1. gaseous PH2F, name: fluorophosphine: PBE0-D3(BJ)//ωB97X-D3(BJ) (remark: not checked against measurements; the ion is at best metastable) adiabatic electron affinity (EA_a) -0.34 eV, vertical photodetachment energy of the anion 0.86 eV
2. CH3CHCHC(ads) → CH2CHCHC(ads) + H(ads) on TiN(100) with mixed N/Ti termination: rev-vdW-DF2 (remark: this method missed its lab check) activation barrier relative to the adsorbed reactant 1.14 eV
3. MgO (Fm-3m), interstitial O, charge +1, spin 1/2, about C2h symmetry: r2SCAN on HSE06 geometries total net spin on magnesium atoms 0.00 electrons, total net spin on oxygen atoms 1.00 electrons
4. amorphous HfO2 with 6.7 OH per nm², reaction O-H* + Hf(NMe2)4 → O-Hf(NMe2)3* + HNMe2 (Hf(NMe2)4 = tetrakis(dimethylamido)hafnium) at a full inhibitor layer of trichloro(propyl)silane (bound by Si(nPr)Cl3 + H* → SiC3H7Cl2* + HCl; 2.5 per nm²), 1.19 nm² cell: HSE06-D3(BJ)//r2SCAN+rVV10 (remark: not checked against measurements; a higher saddle may lie on the way; a surface atom is drawn up, over an unknown barrier; an unconfirmed saddle; one patch of a glass that a learned potential made) ΔE_TS (vs. separated reactants) 0.98 eV, energy barrier with respect to the adsorbed state 1.92 eV, increase in TS energy caused by the inhibitor, relative to the uninhibited surface, each at its best site 3.04 eV
5. Ir2SrB2 (#70), r2SCAN structure, axes a < b < c: r²SCAN (ρ₀λ)_a, constant mean free path 43.4 ×10⁻¹⁶ Ω m², ρ₀λ product along b (constant mean free path approximation) 28.5 ×10⁻¹⁶ Ω m², ρ₀λ product along c (constant mean free path approximation) 67.0 ×10⁻¹⁶ Ω m², resistivity times electron mean free path (same λ for all states, from the directional mean of the conductivity) 41.1 ×10⁻¹⁶ Ω m²
6. gas-phase negative ion formation via e⁻ + TaF5(C2H4) → TaF4(C2H4) + F⁻: ωB97M-V//ωB97X-D3(BJ) (remark: not checked against measurements) thermodynamic energy threshold E_thr at 0 K 2.38 eV
7. Br adatom on the Al-terminated (110) surface of Al3Ta: r2SCAN+rVV10//rev-vdW-DF2 (remark: the same calculation in rev-vdW-DF2 missed its lab check on binding energies) harmonic free energy of adsorption at 10 Pa and 200 °C -2.49 eV, harmonic free energy of adsorption at 10 Pa and 300 °C -2.30 eV, harmonic free energy of adsorption at 10 Pa and 400 °C -2.10 eV
8. a-InGaZnO4 model prepared by cooling at 270 K/ps, O atom (bonded to 1 In, 1 Ga and 2 Zn; 3.42 Å from the defect) at interstitial H (charge +1; as a hydroxyl; nearest metals Zn at 2.6 Å, Zn at 2.6 Å, Zn at 2.7 Å, In at 2.9 Å and Ga at 3.1 Å): LAK on r2SCAN geometries (remark: such values missed their lab check; a learned potential made the glass) electric quadrupole coupling constant C_Q of the O-17 nucleus -3.22 MHz
9. clean Si0.5Ge0.5(001)-(2×1), reaction SiH2Cl2(g) → SiHCl2* + H* (dissociative adsorption) at the two atoms of one dimer (bare Si and bare Si), 2.46 nm² cell: rev-vdW-DF2//r2SCAN+rVV10 (remark: not checked against measurements; one random arrangement of the alloy) adsorption energy prior to reaction, negative for binding -0.37 eV, reaction energy ΔE, separated reactants → product -2.08 eV
10. gas-phase reaction In(SH)3 → In(SH)2 + SH: ωB97M-V//PBE0-D3(BJ) (remark: not checked against measurements) bond dissociation enthalpy (BDE) at 298 K 303.3 kJ/mol, ΔG (298 K, 1 bar) 257 kJ/mol, ΔG (500 K, 1 bar) 224 kJ/mol, ΔG (700 K, 1 bar) 192 kJ/mol
11. gaseous Nb(NEt2)2, name: bis(diethylamido)niobium: ωB97X-D3(BJ) center-to-ligand Nb-N separation 1.979 Å, θ(N–Nb–N) 141 deg
12. dissociative electron attachment to gas-phase MoO2F2 yielding MoO2F⁻ + F: r2SCAN-D4//ωB97X-D3(BJ) (remark: not checked against measurements) thermodynamic energy threshold E_thr at 0 K 3.73 eV
13. Al3Zr (I4/mmm), stoichiometric crystal, D023 structure: r2SCAN + transition-state theory with r2SCAN vibrations (remark: this method missed its lab check on diffusion in compounds; a lower path may exist) Arrhenius activation energy of the basal-plane mass-transport diffusion coefficient of Zr (not the tracer coefficient) at 300 °C 4.41 eV, base-10 logarithm of the in-plane (basal) diffusion coefficient of Zr for net transport rather than tracer motion, in cm²/s, at 100 °C -60.5, base-10 logarithm of the in-plane (basal) diffusion coefficient of Zr for net transport rather than tracer motion, in cm²/s, at 300 °C -39.7, base-10 logarithm of the in-plane (basal) diffusion coefficient of Zr for net transport rather than tracer motion, in cm²/s, at 400 °C -33.9, frequency factor D_0 for net zirconium transport perpendicular to the c axis (not tracer diffusion) 0.1 cm²/s, activation volume of the non-tracer, net-transport diffusivity of Zr within the ab plane 1.56 atomic volumes
14. a-In2O3, O atom (bonded to 4 In at 2.14 to 2.32 Å), defect-free, quenched sample 3: r2SCAN with semicore states (remark: such values missed their lab check; a learned potential made the glass) electric quadrupole coupling constant C_Q of the O-17 nucleus -1.98 MHz
15. a-SiBCN containing 8 at.% H (Si28B24N54C8H10 cell), one HF molecule: transition-state theory on PBE0-D3(BJ) on r2SCAN+rVV10 geometries (remark: not checked against measurements; the glass is a bond-switching model; may hold only below about 10^-2 Pa; for the intact gas, which may also react with the glass; may be too low, as a cell with no path isn't counted; uncertain by an order of magnitude or more; a real film may be far more permeable; in some cells the gas reacts beyond the saddle) log10 of the permeation coefficient in mol/(m·s·Pa) (low-pressure limit, 25 °C, median of 3 cells) -13.7
16. aqueous oxidation of the Ge-Ge bond of GeH2(GeH3)-GeH3 (a cluster model of germanium) by H2O2 with HF, 3 further explicit waters, etchant at 1 mol/L, its parts already together, one-step oxidation: PBE0-D3(BJ)/SMD//B3LYP-D4 (remark: this method missed its lab check; B3LYP-D4 and ωB97M-V disagree, so the saddle may be misplaced; ωB97M-V's barriers for Ge and SiGe are far above those from measured etch rates) Gibbs free energy barrier at 25 °C (largest rise from the reactants or any preceding minimum) 146.3 kJ/mol, per-bond log10 TST rate (rate in s⁻¹) for 1 M preassociated etchant at T = 25 °C -12.8
17. Si(111) surface with each outermost Si atom capped by one H atom, O atom (in Cl2HMoO2; bonded to Mo) of reacted MoO2Cl2 (split into Cl2MoO (on H and Si) and O (on Si)), coverage 0.87 per nm²: r2SCAN ΔSCF on r2SCAN+rVV10 geometries (remark: not checked against measurements; other products may be lower) O 1s initial-state shift vs. Mo-bound O in MoO2Cl2(g) -0.68 eV
18. clean W(110) surface, reaction Hf(NO3)4 → HfN4O12* (with its ring open) at a full inhibitor layer of bis(dimethylamino)dimethylsilane (bound by SiMe2(NMe2)2 → SiC4H12N* + C2H6N*; 1.3 per nm²), less one molecule per cell,, 1.48 nm² cell, gas at 10 Pa: transition-state theory on optB88-vdW//r2SCAN+rVV10 (remark: not checked against measurements; a product has no bond to the surface, and might desorb; an upper limit; other bonds change too; with estimated vibrations) lg(r_net / s⁻¹) per site, competing pathways excluded, T = 150 °C 4.1, lg(r_net / s⁻¹) per site, competing pathways excluded, T = 250 °C 4.0, lg(r_net / s⁻¹) per site, competing pathways excluded, T = 350 °C 4.0
19. aqueous reaction HF + H6O10Si6 (SMILES O[Si]12O[SiH]3O[SiH]4O[SiH](O3)O[SiH](O[SiH](O4)O1)O2) → H7FO10Si6 (SMILES O[SiH]1O[SiH]2O[SiH](O1)O[SiH]1O[SiH](O2)O[Si](O)(F)O1), undissociated molecules at 1 mol/L in pure water, no explicit solvent: LC-ωPBE-D3(BJ)/SMD//B3LYP-D4 (remark: checked against only a few measurements; the continuum hydrates HF too weakly) Gibbs free energy of reaction at 25 °C -8.9 kJ/mol
20. gas-phase reaction SiHMe3 + H2O → SiHMe2(OH) + CH4: transition-state theory on PBE0-D3(BJ) (remark: not checked against measurements; the barrier from the reactants' complex may be much higher) log10 of the pseudo-first-order rate constant in s⁻¹ at 100 Pa of co-reactant and 200 °C -17.5, log10 of the pseudo-first-order rate constant in s⁻¹ at 100 Pa of co-reactant and 300 °C -14.0, log10 of the pseudo-first-order rate constant in s⁻¹ at 100 Pa of co-reactant and 400 °C -11.5
21. a-BN (sp²), one Cl2 molecule, at one cell's lowest site, centred 3.04 Å from the nearest atom of the undisturbed glass, closest contact Cl to B 3.05 Å: PBE0-D3(BJ) on r2SCAN+rVV10 geometries (remark: not checked against measurements; the glass is a bond-switching model; for the intact gas, which may also react with the glass) dissolution energy (referenced to the free gas, negative if favorable) -0.46 eV
22. gaseous Zn(OSiMe3), name: (trimethylsiloxo)zinc: binary-encounter-Bethe (BEB) theory on Hartree-Fock orbitals with an ωB97M-V threshold (remark: not checked against measurements) total ionization cross section at an incident electron energy of 70 eV 16.0 Å², total ionization cross section at an incident electron energy of 100 eV 15.7 Å², total ionization cross section at an incident electron energy of 200 eV 12.7 Å², total ionization cross section at an incident electron energy of 500 eV 7.74 Å², total ionization cross section at an incident electron energy of 1000 eV 4.80 Å²
23. doubly H-occupied O vacancy in amorphous indium gallium zinc oxide (In:Ga:Zn = 1:1:4): HISS (remark: a learned potential made the glass; not checked against measurements) std. dev. of ΔE_r per H over sites, vacancy filled from H2 gas, charge 0 when empty and 0 when filled, Fermi level at the conduction band minimum 0.24 eV, std. dev. of ΔE_r per H over sites, vacancy filled from H2 gas, charge +2 when empty and 0 when filled, Fermi level at the conduction band minimum 0.20 eV
24. amorphous In-Ga oxide (In:Ga = 2:1), O atom (bonded to 4 In; to 3 In without the defect; 3.80 Å from the defect) at an O vacancy holding one H (charge -1; as H on metal; the missing O was bonded to 3 In and 1 Ga; nearest metals In at 1.7 Å, Ga at 2.2 Å, In at 2.2 Å, Ga at 2.5 Å and Ga at 3.5 Å): LAK on r2SCAN geometries (remark: such values missed their lab check; a learned potential made the glass; metals trap two of the electrons, and in HSE06 such forms are almost never as stable as charge +1) electric quadrupole coupling constant C_Q of the O-17 nucleus 3.07 MHz